At the optB88-vdW//rev-vdW-DF2 level, Cl-precovered Rh(111) (6.0 Cl per nm²) with adsorbed CH2CH2OH (surface cell area 1.01 nm²) (remark: the same calculation in rev-vdW-DF2 missed its lab check on clean surfaces) shows an energy of formation from CH4(g), H2O(g) and H2(g) of 1.38 eV and an adsorption energy difference from the bare surface (positive if weaker) of 0.03 eV. At the HSE06 (relaxed in HSE06) level, interstitial O in a non-crystalline In-Ga-Zn mixed oxide (In:Ga:Zn = 10:1:1 by moles of metal) (site relaxing to a peroxide at q = 0, d(O–Zn) = 2.10 Å and d(O–In) = 2.28 Å on the first O, d(O–In) = 2.18, 2.19, 2.37 Å on the second, EF = E_CBM, μ_O = ½E(O2)) (remark: a learned potential made the glass; not checked against measurements, and a related check on crystals missed; one site in one model; includes a lasting rearrangement of the glass) shows an E_f (q = -1) of 1.01 eV and an E_f (q = -2) of 0.09 eV. According to HISS, O_i in a-In-Zn-O (In:Zn = 1:3) (at a site where it rests at charge 0 as a peroxide ion, with O bonded to Zn at 1.98 Å, In at 2.18 Å, and O bonded to Zn at 1.94 Å, Zn at 2.08 Å, In at 2.27 Å, Fermi level at the conduction band minimum, against ½O2) (remark: a learned potential made the glass; not checked against measurements, and a related check on crystals missed; a single hole may be bound too weakly; one site in one model) has an E_f (q = -1) of 0.22 eV. According to rev-vdW-DF2, C/CoSi(100) (Co/Si termination, Si precoverage 15.4 nm⁻²) (surface cell area 1.17 nm²) (remark: this method missed its lab check on clean surfaces; the surface itself rearranges) has a formation energy with CH4(g) and H2(g) as reference states of 1.46 eV and an adsorption energy difference from the bare surface (positive if weaker) of -1.10 eV.